{"formula": "Ba2SBr2", "sg": "R-3m", "xc": "TASK", "theoretical bandgap energy [eV]": 4.87}
{"formula": "ZnSnSe2", "sg": "I-42d", "xc": "DFT (PBEsol)", "theoretical bandgap energy [eV]": 0.54}